Simulation summary

[r2SCAN+rVV10//rev-vdW-DF2] reaction Zr(CH3NCH2)* → Zr* + CH3NCH2* on Al-terminated D023-ZrAl3(110) (remark: this method puts whole depositions too far uphill): reaction energy E_rxn, non-interacting separate adsorbates = 0.77 eV
[rev-vdW-DF2] CH3CH2OH(ads) → CH3CH2O(ads) + H(ads) on Ru(0001) at a C2H5 precoverage of 4.9 nm⁻², periodic surface cell of 1.02 square nanometres (remark: not checked against measurements; the layer has a lower arrangement that the search missed; the search may have missed a lower arrangement of the layer): reaction energy E_rxn, non-interacting separate adsorbates = -0.48 eV
[optB88-vdW//rev-vdW-DF2] the reaction CH3C(CH2)NCCH3* → CH3CNC(CH2)CH2* + H* on Al/Cu-terminated θ-CuAl2(101) (remark: not checked against measurements): reaction energy E_rxn, non-interacting separate adsorbates = 0.17 eV
[RPBE//rev-vdW-DF2] dissociation of SiH3CH3* into CH3* and SiH3* on the Si-terminated Mo3Si(110) slab precovered by CO at 3.0 per nm², periodic surface cell of 1.35 square nanometres (remark: not checked against measurements): reaction energy E_rxn, non-interacting separate adsorbates = 0.22 eV
[RPBE//rev-vdW-DF2] the reaction Zn(C2H5)2* + WOCl4* → Zn(C2H5)2Cl* + WOCl3* on W(110) (remark: this method puts whole depositions too far uphill; a bond is so stretched that an adsorbate may be little more than its pieces): reaction energy E_rxn, non-interacting separate adsorbates = -0.17 eV
[r2SCAN+rVV10] alpha-cristobalite SiO2 (101) surface, single silanol coverage 4.9 /nm², reaction O-Co(C5H5)* + N2H4 → O-Co(NHNH2)* + CpH (co-reactant's ligand exchange; following O-H* + CoCp2 → O-Co(C5H5)* + CpH; the grafted Co is bonded to one O and one OH of the surface), 1.63 nm² simulation cell (remark: not checked against measurements; its electronic state is in doubt; other bonds change too; the reference surface isn't in its lowest form): ΔE_rxn from the separated reactants to the separated products = 0.25 eV, desorption energy E_des (gaseous product) = 1.01 eV
[optB88-vdW//rev-vdW-DF2] reaction SiH3CH3* → SiH2CH3* + H* on Si-terminated MnP-type RhSi(011) (axes b < a < c) precovered with 4.4 CH2CHCH2 per nm², periodic surface cell of 1.58 square nanometres (remark: not checked against measurements): reaction energy E_rxn, non-interacting separate adsorbates = -0.21 eV
[HSE06-D3(BJ)//r2SCAN+rVV10] otherwise clean (10-10) surface of GaN subjected to +1.5% strain in the surface plane, reaction CH3* + H* → CH4(g) (recombinative desorption) at two bonded surface atoms (Ga-CH3 and N-H), 1.35 nm² simulation cell (remark: not checked against measurements): energy of reaction to the separated products = 1.71 eV, energy change of reaction up to the adsorbed products = 1.42 eV, desorption energy E_des (gaseous product) = 0.29 eV
[rev-vdW-DF2 on r2SCAN+rVV10 geometries] vitreous TiSi2O6, reaction Si-O + NH3 → Si-NH2 + H-O of one molecule with one Si-O bond, single site picked for low TS energy, d(Si–O) = 1.64 Å, attacked Si coordination 4 O, leaving O coordination 1 Si + 1 Ti, ∠Si–O–Ti = 140° (remark: the same calculation in r2SCAN+rVV10 missed its lab check on reaction energies; a learned potential made the glass; the search is unsure in glasses with a metal): energy of the product minus that of the free molecule plus the empty glass = -0.56 eV
[rev-vdW-DF2] Ir(acac)2 + O → Ir(acac) + CH3C(O)2CHC(CH3)O, all adsorbed on Ir(100), acac: acetylacetonate (remark: this method puts whole depositions too far uphill): reaction energy E_rxn, non-interacting separate adsorbates = -0.04 eV
[r2SCAN+rVV10] otherwise H-covered Ge(001)-2×1, reaction Si2H6(g) → SiH3* + SiH3* (dissociative adsorption; SiH3 goes to the Ge atom and SiH3 to the B atom) at the two atoms of one dimer (bare Ge and bare B), 2.56 nm² cell (remark: not checked against measurements; its electronic state is in doubt): overall reaction energy, from the separated reactants to the product = -1.75 eV
[r2SCAN+rVV10] NH2/H-terminated AlN(10-10) (one NH2 per surface Al, one H per surface N), reaction NH2* + H2O2 → OOH* + NH3 (surface group's replacement), computational cell spanning 0.93 nm^2 (remark: not checked against measurements; other bonds change too): ΔE_rxn (separated reactants → separated products) = -0.82 eV, E(adsorbed products before desorption) − E(separated reactants) = -0.15 eV
[rev-vdW-DF2] MoCl5(a) → MoCl4(a) + Cl(a) on Si-terminated t-MoSi2(112) predosed to a coverage of 19.4 Mo atoms/nm², periodic surface cell of 1.24 square nanometres (remark: this method puts whole depositions too far uphill; the surface itself rearranges; the layer rearranges into a lower form than its reference; an adsorbed state may be short-lived; it may split as it lands): reaction energy E_rxn, non-interacting separate adsorbates = -1.73 eV
[r2SCAN+rVV10//rev-vdW-DF2] surface dissociation step CoH(PF3)4* + * → Co(PF3)4* + H* on Co/Si-terminated CoSi2(110) (remark: this method puts whole depositions too far uphill): reaction energy E_rxn, non-interacting separate adsorbates = 0.26 eV
[rev-vdW-DF2] CH3CH2OH(ads) → CH3CH2O(ads) + H(ads) on Mo(110) at a CH2CHCHCH2 precoverage of 1.8 nm⁻², periodic surface cell of 1.12 square nanometres (remark: not checked against measurements; the layer has a lower arrangement that the search missed): reaction energy E_rxn, non-interacting separate adsorbates = -1.73 eV
[RPBE//rev-vdW-DF2] reaction Si2H6* → SiH3SiH2* + H* on Si-terminated PtSi(011) (axes b < a < c) precovered with 15.8 Si per nm², periodic surface cell of 1.58 square nanometres (remark: not checked against measurements; the surface itself rearranges; the layer rearranges into a lower form than its reference; an adsorbed state may be short-lived; the search may have missed a lower arrangement of the layer): reaction energy E_rxn, non-interacting separate adsorbates = -1.12 eV
[r2SCAN+rVV10//rev-vdW-DF2] elementary step CH3N(CH2)CH2* + * → CH3N(CH)CH2* + H* on Pt(111) (remark: not checked against measurements): reaction energy E_rxn, non-interacting separate adsorbates = -0.10 eV
[r2SCAN+rVV10//rev-vdW-DF2] HfSi(210) surface reaction SiBrI2* → SiI2* + Br* (Si-terminated slab, cell edges b < c < a) (remark: not checked against measurements): reaction energy E_rxn, non-interacting separate adsorbates = -0.49 eV
[r2SCAN+rVV10//rev-vdW-DF2] reaction AlCpI2* → AlI2* + (Cp)* on Al-terminated Ni2Al3(10-11) (remark: this method puts whole depositions too far uphill; an adsorbate's ring lies on the surface, and has nearly left its metal): reaction energy E_rxn, non-interacting separate adsorbates = -0.16 eV
[RPBE//rev-vdW-DF2] the reaction AlH(CH3)2* → AlH(CH3)* + CH3* on Al/Ni-terminated NiAl(110) precovered with 3.2 CH2CHCH2 per nm², 0.94 nm² cell (remark: this method puts whole depositions too far uphill): reaction energy E_rxn, non-interacting separate adsorbates = 0.00 eV
[HSE06-D3(BJ)//r2SCAN+rVV10 with a CCSD(T) cluster correction] (001)-oriented Si with an otherwise H-saturated 2×1 surface reconstruction, reaction Ga(CH3)2* + H* → GaCH3* + CH4(g) (elimination from an adsorbed fragment; the group's CH3 leaves with the other site's H, and its Ga atom bonds to that site) at the two atoms of one dimer (Si-Ga(CH3)2 and Si-H), computational cell spanning 2.36 nm^2 (remark: not checked against measurements): ΔE_rxn (to separated products) = 1.06 eV, reaction energy excluding product desorption = 0.89 eV, desorption energy of the gaseous byproduct = 0.17 eV
[RPBE//rev-vdW-DF2] the reaction CHCOH* → CCOH* + H* on Al/Ru-terminated RuAl(110) (remark: not checked against measurements): reaction energy E_rxn, non-interacting separate adsorbates = 0.14 eV
[r2SCAN+rVV10//rev-vdW-DF2] reaction NO* → N* + O* on Si/Ti-terminated C54-TiSi2(131) (axes a < b < c) (remark: not checked against measurements): reaction energy E_rxn, non-interacting separate adsorbates = -3.39 eV
[RPBE//r2SCAN+rVV10] amorphous Si3N4 surface terminated with 4.3 NH2 and 4.3 NH per nm², etch step (*N)2(*NH)SiF + HCl(g) → (*N)(*NH)SiClF + *NH (HCl breaking the Si-N back bond (to *N)), Si center, neighbors before reaction F (1.61 Å), N (1.70 Å), N (1.78 Å) and N (1.82 Å), scission of the 1.78 Å bond, 1.16 nm² cell (remark: not checked against measurements; its edge-sharing tetrahedra may be unusually reactive; one patch of a glass that a learned potential made; one site of one small amorphous model; the surface is metastable, as it has a lower form): energy of the product state with respect to the non-interacting reactants = -0.26 eV
[ωB97M-V//r2SCAN+rVV10] α-Al2O3(0001) slab with a fluorinated surface holding 15.3 F per nm², ligand transfer F* + SiBr4 → Br* + SiFBr3, which hands Br to a top Al atom (originally bonded to 3 O and 3 F), in-plane supercell area: 1.37 nm2 (remark: not checked against measurements; a surface atom is also pulled from its site): energy of reaction from the isolated reactants to the adsorbed products, without desorption = 1.76 eV
[rev-vdW-DF2] reaction Rh(EtCp)* → Rh* + (EtCp)* on Rh(100) (remark: this method puts whole depositions too far uphill): reaction energy E_rxn, non-interacting separate adsorbates = -0.30 eV
[RPBE//r2SCAN+rVV10] otherwise clean (110) surface of GaAs subjected to −3.0% strain in the surface plane, reaction CH3* + H* → CH4(g) (recombinative desorption) at two bonded surface atoms (Ga-CH3 and As-H), 1.27 nm² simulation cell (remark: not checked against measurements): energy of reaction to the separated products = -0.79 eV, energy change of reaction up to the adsorbed products = -0.65 eV, desorption energy E_des (gaseous product) = -0.14 eV
[rev-vdW-DF2//r2SCAN+rVV10] otherwise adsorbate-free InSb(110) surface, reaction H* + H* → H2(g) (recombinative desorption) at two top atoms that face each other across a trough (In-H and Sb-H), 1.80 nm² simulation cell (remark: not checked against measurements): energy of reaction to the separated products = -0.71 eV, energy change of reaction up to the adsorbed products = -0.76 eV, desorption energy E_des (gaseous product) = 0.06 eV
[r2SCAN on r2SCAN+rVV10 geometries] amorphous Na2Si2O5, reaction Na-O + NH3 → Na-NH2 + H-O of one molecule with one Na-O bond, at one 2.33 Å bond picked as typical, with the attacked Na bonded to 5 O, and the leaving O to 1 Si and 3 Na at angles of 94°, 101° and 113° to the bond (remark: the same calculation in r2SCAN+rVV10 missed its lab check on reaction energies; a learned potential made the glass; other bonds change too; the search is unsure in glasses with a metal; the attacked bond doesn't fully break): energy of the product minus that of the free molecule plus the empty glass = 1.87 eV
[r2SCAN+rVV10] amorphous SiC:H with a hydrogen content of 42 at.% (simulation cell Si40C44H60), reaction Si-C + H2S → Si-SH + H-C of one molecule with one Si-C bond, at one 1.89 Å bond picked for a low product, with the attacked Si bonded to 4 C, and the leaving C to 1 H and 3 Si at angles of 84°, 113° and 116° to the bond (remark: this method missed its lab check on reaction energies; the glass is a bond-switching model): energy of the product minus that of the free molecule plus the empty glass = -1.10 eV
[r2SCAN+rVV10] Ta(110) whose terrace holds 0.8 Br atoms per nm², etch step *TaBr3 + *Br → TaBr4(g) (the Ta is an adatom, and takes Br from the terrace), in-plane supercell area: 1.23 nm2 (remark: not checked against measurements): reaction energy to the adsorbed product in its most stable configuration found = 0.51 eV
[RPBE//r2SCAN+rVV10] CuCl (110), ligand transfer Cl* + Ga(CH3)3 → CH3* + GaCl(CH3)2, which hands CH3 to a top Cu atom (originally bonded to 3 Cl), in-plane supercell area: 1.60 nm2 (remark: not checked against measurements; other bonds change too; the product has a lower form; the whole slab distorted, so it may not be the real surface): ΔE_rxn (separated reactants → separated products) = 0.56 eV, desorption energy of the product molecule = -0.06 eV